First-principles data

formula, space group, functional, result
PbThF6, "P2/c, monoclinic", r2SCAN+SOC, valence spin splitting 0.00 meV; valence spin splitting coefficient α 0.00 eV Å; conduction spin splitting 0.00 meV; conduction spin splitting coefficient α 0.00 eV Å
Ag3(SeO4)F, "P-43m, cubic", r2SCAN+SOC, valence spin splitting 0.00 meV; conduction spin splitting 0.00 meV
RbIrO4, "C2/c, monoclinic", r2SCAN+SOC, valence spin splitting 0.00 meV; valence spin splitting coefficient α 0.00 eV Å; conduction spin splitting 0.00 meV; conduction spin splitting coefficient α 0.00 eV Å
Na3Tl2AcO6, "C2/m, monoclinic", r2SCAN+SOC, valence spin splitting 0.00 meV; valence spin splitting coefficient α 0.00 eV Å; conduction spin splitting 0.00 meV; conduction spin splitting coefficient α 0.00 eV Å
(C6H8N4)I2, "C2/m, monoclinic", r2SCAN+SOC, valence spin splitting 0.00 meV; valence spin splitting coefficient α 0.00 eV Å; conduction spin splitting 0.00 meV; conduction spin splitting coefficient α 0.00 eV Å
LaY(PO4)2, "P-3m1, trigonal", r2SCAN+SOC, valence spin splitting 0.00 meV; valence spin splitting coefficient α 0.00 eV Å; conduction spin splitting 0.00 meV; conduction spin splitting coefficient α 0.00 eV Å
C6H5AgN2O2S, "P2_1/c, monoclinic", r2SCAN+SOC, valence spin splitting 0.00 meV; valence spin splitting coefficient α 0.00 eV Å; conduction spin splitting 0.00 meV; conduction spin splitting coefficient α 0.00 eV Å
Li6CaBr8, "Fm-3m, cubic", r2SCAN+SOC, valence spin splitting 0.00 meV; valence spin splitting coefficient α 0.00 eV Å; conduction spin splitting 0.00 meV; conduction spin splitting coefficient α 0.00 eV Å
Ta2RuPdSn2, "I-42d, tetragonal", r2SCAN+SOC, valence spin splitting 71 meV; valence spin splitting coefficient α 0.18 eV Å; conduction spin splitting 8 meV
LaAuS2, C2/m, r2SCAN+SOC, valence spin splitting 0.00 meV; valence spin splitting coefficient α 0.00 eV Å; conduction spin splitting 0.00 meV; conduction spin splitting coefficient α 0.00 eV Å
ZnSn(SO4)2, "R-3, rhombohedral", r2SCAN+SOC, valence spin splitting 0.00 meV; valence spin splitting coefficient α 0.00 eV Å; conduction spin splitting 0.00 meV; conduction spin splitting coefficient α 0.00 eV Å
Rb3PS4, "Pnma, orthorhombic", r2SCAN+SOC, valence spin splitting 0.00 meV; valence spin splitting coefficient α 0.00 eV Å; conduction spin splitting 0.00 meV; conduction spin splitting coefficient α 0.00 eV Å
Cs2Bi2SnS6, C2/m, r2SCAN+SOC, valence spin splitting 0.00 meV; valence spin splitting coefficient α 0.00 eV Å; conduction spin splitting 0.00 meV; conduction spin splitting coefficient α 0.00 eV Å
BeBr2·H2O, "Cmc2_1, orthorhombic", r2SCAN+SOC, valence spin splitting 0.00 meV; valence spin splitting coefficient α 0.11 eV Å; conduction spin splitting 0.00 meV
Sr2BiScO6, "R-3, rhombohedral", r2SCAN+SOC, valence spin splitting 0.00 meV; valence spin splitting coefficient α 0.00 eV Å; conduction spin splitting 0.00 meV; conduction spin splitting coefficient α 0.00 eV Å
BaHfCl6, "C2/c, monoclinic", r2SCAN+SOC, valence spin splitting 0.00 meV; valence spin splitting coefficient α 0.00 eV Å; conduction spin splitting 0.00 meV; conduction spin splitting coefficient α 0.00 eV Å
BaSrSi, F-43m, r2SCAN+SOC, valence spin splitting 0.00 meV; conduction spin splitting 0.00 meV
Sc2Te5O13, "P-1, triclinic", r2SCAN+SOC, valence spin splitting 0.00 meV; valence spin splitting coefficient α 0.00 eV Å; conduction spin splitting 0.00 meV; conduction spin splitting coefficient α 0.00 eV Å
BaCa2SbAs, "P4mm, tetragonal", r2SCAN+SOC, valence spin splitting 12 meV; valence spin splitting coefficient α 0.16 eV Å; conduction spin splitting 0.00 meV
TlSeO4, "R-3, rhombohedral", r2SCAN+SOC, valence spin splitting 0.00 meV; valence spin splitting coefficient α 0.00 eV Å; conduction spin splitting 0.00 meV; conduction spin splitting coefficient α 0.00 eV Å
C18H12Br2F4N2, "P-1, triclinic", r2SCAN+SOC, valence spin splitting 0.00 meV; valence spin splitting coefficient α 0.00 eV Å; conduction spin splitting 0.00 meV; conduction spin splitting coefficient α 0.00 eV Å
TlSrYCl6, "P-31c, trigonal", r2SCAN+SOC, valence spin splitting 0.00 meV; valence spin splitting coefficient α 0.00 eV Å; conduction spin splitting 0.00 meV; conduction spin splitting coefficient α 0.00 eV Å
C15H11ClO, P-1, r2SCAN+SOC, valence spin splitting 0.00 meV; valence spin splitting coefficient α 0.00 eV Å; conduction spin splitting 0.00 meV; conduction spin splitting coefficient α 0.00 eV Å
FrSn2Cl5, "I4/mcm, tetragonal", r2SCAN+SOC, valence spin splitting 0.00 meV; valence spin splitting coefficient α 0.00 eV Å; conduction spin splitting 0.00 meV; conduction spin splitting coefficient α 0.00 eV Å
BaSO4, "I4_1/amd, tetragonal", r2SCAN+SOC, valence spin splitting 0.00 meV; valence spin splitting coefficient α 0.00 eV Å; conduction spin splitting 0.00 meV; conduction spin splitting coefficient α 0.00 eV Å
SrNb3O7N, "Cm, monoclinic", r2SCAN+SOC, valence spin splitting 0.00 meV; conduction spin splitting 8 meV
Tl3(HSeO4)(SeO4), "Cm, monoclinic", r2SCAN+SOC, valence spin splitting 0.00 meV; conduction spin splitting 43 meV
C13H19BO3, "P-1, triclinic", r2SCAN+SOC, valence spin splitting 0.00 meV; valence spin splitting coefficient α 0.00 eV Å; conduction spin splitting 0.00 meV; conduction spin splitting coefficient α 0.00 eV Å
Sr3CdPdO6, R-3c, r2SCAN+SOC, valence spin splitting 0.00 meV; valence spin splitting coefficient α 0.00 eV Å; conduction spin splitting 0.00 meV; conduction spin splitting coefficient α 0.00 eV Å
Hf3Pt3As4, "I-43d, cubic", r2SCAN+SOC, valence spin splitting 110 meV; conduction spin splitting 0.00 meV
MgCdTe2, Cm, r2SCAN+SOC, valence spin splitting 0.00 meV; valence spin splitting coefficient α 0.12 eV Å; conduction spin splitting 0.00 meV; conduction spin splitting coefficient α 0.08 eV Å
C5H8N10, "P2_1, monoclinic", r2SCAN+SOC, valence spin splitting 0.00 meV; conduction spin splitting 0.00 meV